Calculated properties

(11-20) HfP2Pd2 surface (P-3m1), d_slab = 3.9 Å | r2SCAN meta-GGA | work function 4.76 eV